Calculated properties

At the r²SCAN+rVV10 level, ordered Mg₀.₂₅Hg₀.₅Cd₀.₂₅S [#115] shows an atomic volume of 25 Å^3/atom.